r2SCAN run on Ru [P63/mmc], ordered alloy with V on 1 of 16 Ru sites, neutral Ru15V cell of symmetry P-6m2, in tension along [0001], other stresses relaxed finished: distance between the Ru-Ru neighbours that the load stretches most (at 0% tensile strain) = 2.638 Å, distance between the Ru-Ru neighbours that the load stretches most (at 1% tensile strain) = 2.654 Å, distance between the Ru-Ru neighbours that the load stretches most (at 2.5% tensile strain) = 2.680 Å, distance between the Ru-Ru neighbours that the load stretches most (at 5% tensile strain) = 2.723 Å, distance between the Ru-Ru neighbours that the load stretches most (at 7.5% tensile strain) = 2.770 Å, distance between the Ru-Ru neighbours that the load stretches most (at 8.8% tensile strain) = 2.796 Å